{"formula": "tetragonal CdHgZn2Te4", "sg": "P-42m, tetragonal", "xc": "PBE0", "mean atomic volume [Å^3/atom]": 32.0}
{"formula": "tetragonal AgCd2GaSe4", "sg": "I-42m, tetragonal", "xc": "PBEsol", "electron effective mass m* [m0]": 0.04}
{"formula": "Cu3TaS3Se", "sg": "R3m", "xc": "LDA", "calculated energy band gap [eV]": 1.87}
{"formula": "Ti5TaSb2", "sg": "P-4m2", "xc": "mBEEF", "formation energy per atom [eV per atom]": -0.40}
{"formula": "CaTa2O6", "sg": "P-31m", "xc": "PET-OMAD-S (machine-learned potential)", "incompressibility [GPa]": 109}
{"formula": "rhombohedral Cd4HgSTe4", "sg": "R3m, rhombohedral", "xc": "PET-OMAD-S (machine-learned potential)", "lowest zone-centre optic mode frequency (negative when imaginary) [cm-1]": 17.58, "directionally averaged lattice thermal conductivity κ_L at 300 K [W/(m·K)]": 1.087, "lattice thermal conductivity perpendicular to the c axis at 300 K [W/(m·K)]": 1.206, "average κ_L at 300 K (isotopically pure) [W/(m·K)]": 1.095}
{"formula": "orthorhombic Mg2HfO4", "sg": "Pbam, orthorhombic", "xc": "PBEsol", "density [g cm⁻³]": 6.115, "average nearest-neighbor distance ⟨d_NN⟩ [angstrom]": 2.036, "cell length a [angstrom]": 5.156, "lattice parameter b [angstrom]": 9.923, "cell parameter along the c axis [angstrom]": 3.090, "mean distance d_avg of the 6 nearest atoms from the Hf site [angstrom]": 2.081}
{"formula": "trigonal LiLaYC3O9F", "sg": "P3m1, trigonal", "xc": "LDA", "remark": "doubtful: the cell and its end members may not have kept one structure", "energy of mixing ΔE_mix (reference states: LiLa2C3O9F and LiY2C3O9F, both in space group P-6m2) [meV per atom]": 3.715}
{"formula": "cubic ordered Mg0.25Cd1.75C", "sg": "P-43m, cubic", "xc": "r²SCAN", "density [g cm⁻³]": 7.414, "average nearest-neighbor distance ⟨d_NN⟩ [angstrom]": 2.463, "cell length a [angstrom]": 5.774, "mean Mg–neighbor distance (4 nearest neighbors) [angstrom]": 2.386, "mean Cd–neighbor distance (4 nearest neighbors) [angstrom]": 2.518}
{"formula": "trigonal Cd2Zn4S3Se3", "sg": "P3m1, trigonal", "case": "biaxial ε_∥ = +1%, (10-10) plane", "xc": "Stillinger-Weber (force field)", "energy relative to the unstrained structure [meV per atom]": 1.791, "⟨σ_∥⟩ (tension positive) [GPa]": 1.262}
{"formula": "Cd3Hg2Te5", "sg": "Imm2", "xc": "PBEsol", "isotropic shear modulus μ (Hill approximation) [GPa]": 14.08, "E_VRH [GPa]": 37.96, "Poisson's ratio (Voigt–Reuss–Hill average)": 0.348, "v_L (polycrystal) [km s⁻¹]": 3.008, "shear sound speed (polycrystalline) [km s⁻¹]": 1.454, "elastic Debye temperature θ_D [K]": 149.7}
{"formula": "tetragonal ScGaAlN3", "sg": "I4mm, tetragonal", "case": "at 16 GPa", "xc": "r²SCAN", "calculated min. direct gap [eV]": 1.138}
{"formula": "InSiS3", "sg": "P-31m", "xc": "r2SCAN+D3(BJ)", "remark": "without LO-TO splitting", "highest optical phonon frequency at Γ [cm-1]": 592}
{"formula": "orthorhombic ZrTaNiSi3", "sg": "Amm2, orthorhombic", "xc": "r²SCAN", "density [g cm⁻³]": 7.420, "average nearest-neighbor distance ⟨d_NN⟩ [angstrom]": 2.522, "cell length a [angstrom]": 3.635, "lattice parameter b [angstrom]": 3.729, "cell parameter along the c axis [angstrom]": 13.71, "mean distance d_avg of the 10 nearest atoms from the Ta site [angstrom]": 2.651}
{"formula": "orthorhombic Al6PAs5", "sg": "C222, orthorhombic", "case": "biaxial ε_∥ = +1.5%, (001) plane", "xc": "r²SCAN", "cell length a [angstrom]": 5.726, "lattice parameter b [angstrom]": 17.18, "cell parameter along the c axis [angstrom]": 5.560, "density [g cm⁻³]": 3.446, "average nearest-neighbor distance ⟨d_NN⟩ [angstrom]": 2.439, "minimum distance from Al to its nearest neighbors [angstrom]": 2.404}
{"formula": "monoclinic TaWCu2", "sg": "Pm, monoclinic", "xc": "LDA", "mean atomic volume [Å^3/atom]": 13.7}